Simulation summary

Compound; Space group; Theory; ΔE_f [eV atom⁻¹]
NaInTe2; Ibam; HSE06; -0.7